Relaxed structures from a DFT study of N on C's site at the Si core of the 90° Shockley partial in SiC (F-43m)

They can include metastable forms and reference structures, such as a clean host or a free molecule. Learned potentials proposed many of the starting structures, and made any amorphous part.

The defect in the dipole's cell (C287NSi288, net moment 0.9 μB), relaxed in r2SCAN:
576
Lattice="15.0888 -15.1411 0.0158 16.9147 15.1411 -0.0209 0 0 12.3218" pbc="T T T"
Si 17.456 -12.281 0.015
C 12.053 -10.414 0.01
Si 13.834 -9.776 0.009
C 8.442 -7.879 0.017
C 13.822 -7.883 0.006
Si 15.606 -7.252 0.005
C 15.643 -5.364 0.005
C 20.926 -5.381 0.005
Si 22.698 -4.785 0.022
Si 6.599 -4.701 0.011
Si 17.43 -4.732 0.003
C 22.752 -2.9 0.023
C 27.847 -2.917 0.007
C 6.519 -2.79 0.005
C 17.537 -2.845 0
Si 2.876 -2.2 0.02
Si 14.036 -2.198 0.001
C 2.645 -0.309 0.025
C 14.294 -0.314 0.002
Si 0.812 0.326 0
Si 6.061 0.367 0.031
C 16.28 2.213 -0.003
C 27.268 2.158 0.005
Si 18.081 2.843 -0.006
Si 29.041 2.832 -0.006
Si 12.826 2.895 -0.001
C 18.155 4.736 0
C 23.549 4.684 0.029
C 12.866 4.762 0.004
Si 25.35 5.332 0.005
Si 14.632 5.376 0.002
Si 19.951 5.354 0.004
C 9.338 7.239 -0.004
C 14.637 7.255 0.005
C 19.968 7.257 0.002
Si 11.104 7.85 0.019
Si 16.402 7.887 0
Si 21.756 7.886 0.007
C 11.081 9.713 0.047
C 16.366 9.777 -0.004
C 21.731 9.794 -0.003
Si 12.827 10.354 0.005
Si 18.129 10.408 -0.005
C 18.035 12.302 -0.015
Si 14.47 12.907 -0.018
Si 10.914 0.493 0.132
Si 23.541 2.757 0.065
Si 24.522 -2.324 0.17
C 25.058 -0.499 0.606
Si 8.81 0.5 1.166
C 26.593 -0.494 1.316
C 9.406 -2.732 1.448
C 13.053 -12.935 1.546
C 14.738 -10.406 1.548
C 20.032 -10.372 1.526
Si 16.504 -9.769 1.547
C 11.129 -7.886 1.547
C 16.49 -7.885 1.544
C 21.775 -7.884 1.536
Si 12.928 -7.252 1.548
Si 23.546 -7.293 1.55
Si 18.26 -7.248 1.543
C 12.965 -5.352 1.547
C 18.291 -5.369 1.543
C 7.548 -5.292 1.547
Si 20.064 -4.751 1.545
Si 9.369 -4.662 1.509
Si 14.771 -4.728 1.545
C 20.149 -2.869 1.539
C 14.879 -2.838 1.547
Si 11.342 -2.15 1.524
Si 16.696 -2.203 1.539
C 22.172 -0.381 1.489
C 16.937 -0.317 1.525
Si 18.761 0.312 1.497
Si 30.175 0.313 1.509
C 3.258 2.228 1.534
C 13.648 2.22 1.54
C 18.962 2.201 1.528
C 8.446 2.314 1.462
Si 15.428 2.849 1.539
Si 20.794 2.805 1.533
Si 4.978 2.903 1.518
Si 10.203 2.945 1.524
C 15.497 4.737 1.542
C 20.848 4.712 1.542
C 26.243 4.668 1.539
C 10.219 4.793 1.537
Si 6.697 5.403 1.507
Si 11.991 5.379 1.544
Si 17.277 5.367 1.541
C 17.292 7.26 1.541
C 22.667 7.255 1.549
Si 13.749 7.871 1.547
Si 19.071 7.889 1.541
C 13.715 9.749 1.548
C 19.041 9.788 1.537
Si 15.463 10.394 1.537
Si 20.82 10.425 1.539
C 15.373 12.281 1.523
Si 17.11 12.929 1.525
C 16.898 14.822 1.515
Si 14.812 -12.293 1.551
Si 11.129 -9.802 1.551
Si 7.543 -7.231 1.558
C 23.541 -5.446 1.558
Si 25.291 -4.839 1.625
C 3.824 -2.815 1.559
Si 21.922 -2.271 1.553
Si 26.965 -2.33 1.554
Si 5.606 -2.151 1.577
C 5.328 -0.262 1.598
C 11.753 -0.296 1.587
Si 3.478 0.348 1.572
Si 13.503 0.329 1.558
Si 26.266 2.729 1.552
Si 22.653 5.329 1.568
C 11.989 7.242 1.556
C 25.263 -2.996 1.715
C 24.384 2.109 1.656
Si 23.919 0.233 1.869
C 9.091 -0.278 2.891
Si 8.603 -2.106 3.023
C 29.283 -0.336 3.01
Si 21.339 0.27 3.018
Si 27.401 0.266 2.963
Si 7.579 2.948 3.013
C 7.579 4.8 3.041
C 15.714 -12.926 3.089
Si 17.46 -12.283 3.095
C 12.049 -10.422 3.088
C 17.395 -10.402 3.086
Si 13.832 -9.78 3.087
Si 19.149 -9.759 3.08
C 8.441 -7.881 3.096
C 13.822 -7.887 3.086
C 19.131 -7.89 3.081
Si 15.606 -7.254 3.084
Si 20.894 -7.272 3.079
Si 10.236 -7.229 3.084
C 15.644 -5.367 3.083
C 20.902 -5.416 3.084
C 10.255 -5.301 3.071
Si 22.668 -4.845 3.091
Si 12.081 -4.704 3.086
Si 17.43 -4.733 3.082
Si 6.652 -4.64 3.096
C 22.676 -3.019 3.089
C 27.849 -2.903 3.102
C 12.163 -2.805 3.095
C 17.534 -2.848 3.079
C 6.643 -2.668 3.093
Si 2.864 -2.201 3.093
Si 14.027 -2.191 3.09
Si 19.323 -2.222 3.076
C 2.625 -0.308 3.088
C 14.297 -0.31 3.11
C 19.547 -0.334 3.056
Si 0.822 0.325 3.072
Si 10.87 0.348 3.09
Si 16.106 0.322 3.084
C 11.014 2.238 3.059
C 16.287 2.212 3.077
C 21.659 2.158 3.096
C 27.243 2.164 3.064
C 5.821 2.348 3.065
Si 18.088 2.84 3.073
Si 29.03 2.821 3.06
Si 12.793 2.854 3.075
C 12.847 4.735 3.083
C 18.16 4.736 3.078
C 23.546 4.683 3.128
Si 25.35 5.329 3.086
Si 9.344 5.399 3.073
Si 14.621 5.362 3.082
Si 19.957 5.357 3.082
C 14.63 7.245 3.085
C 9.338 7.251 3.081
C 19.977 7.265 3.08
Si 11.108 7.846 3.102
Si 16.397 7.88 3.081
Si 21.771 7.902 3.086
C 11.091 9.699 3.129
C 16.36 9.77 3.077
C 21.762 9.829 3.077
Si 12.827 10.357 3.094
Si 18.123 10.404 3.075
C 18.026 12.295 3.065
Si 14.465 12.916 3.056
Si 6.017 0.501 3.216
Si 23.531 2.758 3.185
Si 24.356 -2.347 3.267
C 23.846 -0.514 3.731
Si 8.11 0.509 4.25
C 22.306 -0.501 4.404
C 26.737 -0.38 4.548
C 8.437 2.319 4.548
C 13.037 -12.938 4.622
Si 14.805 -12.298 4.628
C 14.734 -10.41 4.628
C 20.03 -10.366 4.629
Si 11.147 -9.779 4.63
Si 16.501 -9.771 4.626
C 11.138 -7.872 4.623
C 16.487 -7.888 4.625
C 21.777 -7.881 4.62
Si 18.257 -7.253 4.622
Si 23.547 -7.283 4.637
Si 7.543 -7.232 4.638
Si 12.933 -7.247 4.624
C 12.969 -5.352 4.621
C 18.286 -5.376 4.623
C 23.544 -5.429 4.644
C 7.548 -5.299 4.634
Si 20.058 -4.764 4.622
Si 9.365 -4.664 4.623
Si 14.774 -4.728 4.624
C 20.135 -2.892 4.62
C 3.807 -2.832 4.625
C 14.885 -2.842 4.623
C 9.401 -2.734 4.62
Si 21.904 -2.327 4.611
Si 26.959 -2.273 4.632
Si 16.697 -2.203 4.62
Si 5.574 -2.147 4.63
C 16.939 -0.318 4.62
Si 3.418 0.337 4.647
Si 13.441 0.34 4.645
Si 18.741 0.316 4.603
Si 30.152 0.31 4.571
C 3.253 2.228 4.622
C 13.637 2.222 4.62
C 18.95 2.206 4.616
Si 15.426 2.846 4.617
Si 20.775 2.82 4.621
Si 26.337 2.808 4.637
Si 4.977 2.91 4.618
Si 10.197 2.901 4.597
C 15.495 4.735 4.621
C 20.841 4.722 4.627
C 26.278 4.713 4.622
C 10.215 4.766 4.608
Si 22.646 5.34 4.649
Si 6.699 5.402 4.592
Si 11.986 5.369 4.625
Si 17.276 5.363 4.619
C 11.987 7.235 4.638
C 17.29 7.256 4.62
C 22.664 7.26 4.631
Si 13.748 7.865 4.627
Si 19.07 7.884 4.62
C 13.716 9.741 4.627
C 19.037 9.78 4.614
Si 15.462 10.395 4.616
Si 20.814 10.418 4.615
C 15.37 12.286 4.602
Si 17.108 12.93 4.602
C 16.891 14.824 4.585
Si 25.3 -4.827 4.683
C 25.279 -2.975 4.74
Si 11.298 -2.154 4.651
C 5.162 -0.283 4.684
C 11.574 -0.269 4.693
C 24.557 2.142 4.741
Si 24.988 0.26 4.954
C 7.823 -0.283 5.962
Si 21.511 0.261 6.049
Si 8.324 -2.138 6.094
C 19.635 -0.337 6.102
C 29.365 -0.339 6.128
Si 27.567 0.265 6.082
C 21.69 2.159 6.138
C 5.873 2.255 6.145
Si 7.589 2.936 6.1
C 7.578 4.789 6.126
Si 9.346 5.388 6.146
C 18.031 12.299 6.146
Si 14.47 12.907 6.144
C 15.708 -12.926 6.17
Si 17.454 -12.281 6.169
C 12.053 -10.414 6.171
C 17.394 -10.397 6.168
Si 13.834 -9.776 6.17
Si 19.147 -9.741 6.161
C 8.441 -7.878 6.179
C 13.822 -7.883 6.167
C 19.136 -7.871 6.163
Si 15.606 -7.252 6.166
Si 20.905 -7.252 6.161
Si 10.24 -7.239 6.165
C 15.643 -5.364 6.166
C 20.926 -5.381 6.166
C 10.27 -5.326 6.152
Si 22.698 -4.785 6.182
Si 6.6 -4.696 6.172
Si 12.091 -4.714 6.162
Si 17.43 -4.732 6.163
C 22.753 -2.9 6.184
C 27.847 -2.917 6.168
C 6.525 -2.801 6.17
C 12.194 -2.824 6.161
C 17.537 -2.845 6.161
Si 2.872 -2.198 6.17
Si 14.035 -2.198 6.162
Si 19.334 -2.219 6.152
C 2.618 -0.309 6.195
C 14.293 -0.314 6.164
Si 0.81 0.324 6.164
Si 16.095 0.324 6.151
Si 6.055 0.363 6.18
C 16.28 2.212 6.158
C 27.268 2.159 6.166
C 11.071 2.344 6.152
Si 18.081 2.842 6.155
Si 23.541 2.757 6.226
Si 29.041 2.832 6.155
Si 12.828 2.897 6.16
C 18.155 4.735 6.161
C 23.549 4.684 6.19
C 12.867 4.763 6.166
Si 25.35 5.333 6.166
Si 14.632 5.376 6.163
Si 19.95 5.354 6.165
C 9.34 7.241 6.157
C 14.637 7.255 6.166
C 19.968 7.255 6.163
Si 11.105 7.851 6.18
Si 16.401 7.886 6.16
Si 21.756 7.886 6.168
C 11.082 9.714 6.208
C 16.364 9.775 6.157
C 21.732 9.791 6.158
Si 12.827 10.354 6.166
Si 18.127 10.407 6.153
Si 24.522 -2.323 6.331
Si 10.918 0.497 6.297
C 25.058 -0.499 6.767
Si 8.819 0.506 7.321
C 26.593 -0.494 7.477
C 9.407 -2.731 7.611
C 8.447 2.319 7.625
C 13.053 -12.935 7.708
Si 14.812 -12.292 7.71
C 14.738 -10.406 7.709
C 20.031 -10.37 7.692
Si 11.129 -9.802 7.712
Si 16.503 -9.768 7.707
C 11.129 -7.886 7.708
C 16.49 -7.885 7.706
C 21.775 -7.883 7.698
Si 12.928 -7.252 7.709
Si 23.546 -7.293 7.71
Si 7.544 -7.231 7.721
Si 18.259 -7.248 7.703
C 12.965 -5.353 7.708
C 18.291 -5.369 7.704
C 23.542 -5.446 7.719
C 7.548 -5.29 7.712
Si 20.064 -4.751 7.706
Si 9.369 -4.66 7.671
Si 14.771 -4.728 7.706
C 20.149 -2.869 7.7
C 3.825 -2.813 7.715
C 14.879 -2.838 7.708
Si 21.922 -2.271 7.714
Si 26.965 -2.33 7.716
Si 11.343 -2.151 7.686
Si 16.696 -2.203 7.7
Si 5.606 -2.148 7.724
C 22.172 -0.381 7.65
C 16.937 -0.317 7.686
Si 13.504 0.329 7.72
Si 18.761 0.312 7.658
Si 30.175 0.314 7.674
Si 3.479 0.35 7.719
C 3.259 2.229 7.693
C 13.649 2.22 7.701
C 18.962 2.202 7.689
Si 26.266 2.729 7.713
Si 15.429 2.849 7.701
Si 20.794 2.805 7.694
Si 4.979 2.905 7.672
Si 10.204 2.947 7.684
C 15.497 4.738 7.703
C 20.848 4.712 7.704
C 26.243 4.668 7.7
C 10.22 4.795 7.698
Si 22.654 5.329 7.729
Si 6.697 5.404 7.666
Si 11.992 5.38 7.705
Si 17.277 5.367 7.701
C 11.989 7.243 7.717
C 17.292 7.261 7.702
C 22.667 7.255 7.711
Si 13.749 7.872 7.708
Si 19.072 7.889 7.701
C 13.715 9.75 7.71
C 19.042 9.789 7.697
Si 15.463 10.394 7.697
Si 20.82 10.427 7.694
C 15.373 12.281 7.686
Si 17.11 12.93 7.684
C 16.897 14.822 7.683
Si 25.291 -4.838 7.786
C 5.334 -0.259 7.794
C 11.755 -0.298 7.751
C 24.384 2.109 7.817
C 25.264 -2.995 7.876
Si 23.918 0.233 8.029
C 9.083 -0.27 9.056
Si 27.4 0.266 9.124
Si 17.462 -12.282 9.248
C 12.049 -10.421 9.25
C 17.396 -10.403 9.248
Si 13.832 -9.779 9.248
Si 19.148 -9.756 9.239
C 13.822 -7.887 9.247
C 19.131 -7.888 9.243
Si 15.605 -7.254 9.245
Si 20.894 -7.271 9.24
Si 10.237 -7.23 9.245
C 15.644 -5.366 9.245
C 20.902 -5.416 9.245
C 10.256 -5.301 9.232
Si 12.082 -4.704 9.247
Si 17.43 -4.732 9.243
C 22.675 -3.019 9.25
C 17.535 -2.848 9.24
Si 2.869 -2.2 9.243
Si 19.323 -2.221 9.237
Si 8.611 -2.1 9.183
C 19.547 -0.334 9.217
C 29.282 -0.336 9.173
Si 0.824 0.328 9.235
Si 16.107 0.323 9.246
Si 21.339 0.27 9.179
C 11.015 2.239 9.219
C 16.287 2.213 9.238
C 27.243 2.164 9.226
C 5.818 2.336 9.231
Si 18.088 2.841 9.234
Si 29.03 2.821 9.221
Si 7.584 2.949 9.172
Si 12.795 2.854 9.236
C 12.848 4.736 9.244
C 18.161 4.737 9.239
C 7.576 4.798 9.202
Si 25.35 5.329 9.247
Si 9.344 5.398 9.233
Si 14.622 5.363 9.242
Si 19.957 5.358 9.243
C 14.631 7.246 9.246
C 9.337 7.25 9.243
C 19.978 7.268 9.241
Si 16.398 7.882 9.241
Si 21.771 7.902 9.246
C 16.363 9.773 9.238
C 21.763 9.834 9.237
Si 18.125 10.406 9.233
C 18.031 12.3 9.226
Si 14.465 12.916 9.217
C 15.717 -12.925 9.251
C 8.441 -7.881 9.258
Si 22.668 -4.844 9.252
Si 6.652 -4.644 9.259
C 27.85 -2.903 9.263
C 12.165 -2.806 9.256
C 6.639 -2.644 9.261
Si 14.028 -2.191 9.251
C 2.651 -0.306 9.257
C 14.299 -0.309 9.271
Si 10.87 0.351 9.25
C 21.659 2.158 9.257
Si 23.531 2.758 9.346
C 23.546 4.683 9.29
Si 11.108 7.846 9.262
C 11.091 9.698 9.29
Si 12.827 10.357 9.255
Si 24.355 -2.348 9.428
Si 6.027 0.501 9.369
C 23.846 -0.514 9.892
Si 8.112 0.508 10.419
C 22.305 -0.501 10.565
C 26.735 -0.381 10.709
Si 30.152 0.311 10.731
C 8.435 2.315 10.708
C 16.896 14.825 10.745
C 13.039 -12.938 10.783
Si 14.805 -12.296 10.788
C 14.734 -10.409 10.789
C 20.03 -10.364 10.789
Si 11.147 -9.779 10.791
Si 16.501 -9.771 10.787
C 11.138 -7.873 10.784
C 16.487 -7.888 10.786
C 21.777 -7.881 10.781
Si 18.256 -7.252 10.783
Si 23.547 -7.283 10.798
Si 7.544 -7.234 10.799
Si 12.934 -7.247 10.785
C 12.97 -5.352 10.783
C 18.286 -5.376 10.784
C 23.543 -5.429 10.805
C 7.549 -5.297 10.795
Si 20.058 -4.764 10.783
Si 25.3 -4.827 10.844
Si 9.368 -4.665 10.783
Si 14.775 -4.728 10.785
C 20.134 -2.892 10.781
C 3.82 -2.805 10.786
C 14.885 -2.842 10.784
C 9.402 -2.732 10.78
Si 21.904 -2.327 10.772
Si 26.959 -2.273 10.793
Si 5.585 -2.178 10.791
Si 11.303 -2.154 10.812
Si 16.698 -2.203 10.781
N 5.16 -0.266 10.848
C 16.94 -0.318 10.782
Si 3.407 0.348 10.809
Si 13.443 0.34 10.805
Si 18.742 0.316 10.764
C 3.263 2.223 10.782
C 13.638 2.222 10.781
C 18.95 2.207 10.777
Si 15.427 2.847 10.778
Si 20.775 2.82 10.782
Si 26.336 2.808 10.798
Si 4.98 2.92 10.777
Si 10.199 2.9 10.758
C 15.496 4.737 10.782
C 20.841 4.722 10.788
C 26.278 4.712 10.783
C 10.214 4.764 10.769
Si 22.647 5.34 10.81
Si 6.7 5.403 10.754
Si 11.986 5.368 10.786
Si 17.278 5.366 10.78
C 11.987 7.234 10.799
C 17.293 7.26 10.781
C 22.664 7.261 10.792
Si 13.749 7.866 10.787
Si 19.073 7.888 10.781
C 13.717 9.741 10.788
C 19.043 9.791 10.775
Si 15.463 10.395 10.777
Si 20.821 10.422 10.776
C 15.372 12.287 10.763
Si 17.111 12.931 10.763
C 25.278 -2.975 10.901
C 11.575 -0.269 10.851
C 24.557 2.142 10.902
Si 24.987 0.26 11.115
C 7.802 -0.29 12.114
Si 21.511 0.261 12.21
Si 27.566 0.264 12.242
C 15.711 -12.926 12.33
C 17.395 -10.399 12.327
Si 19.146 -9.739 12.323
C 19.136 -7.87 12.323
Si 20.905 -7.252 12.322
Si 10.24 -7.24 12.325
C 10.27 -5.327 12.312
Si 12.092 -4.714 12.323
C 12.195 -2.824 12.322
Si 19.334 -2.219 12.313
Si 8.331 -2.143 12.256
C 19.635 -0.337 12.263
C 29.364 -0.339 12.287
Si 16.095 0.324 12.312
C 5.868 2.238 12.293
C 21.69 2.159 12.298
C 11.068 2.34 12.313
Si 7.591 2.932 12.26
C 7.575 4.784 12.287
Si 9.345 5.385 12.308
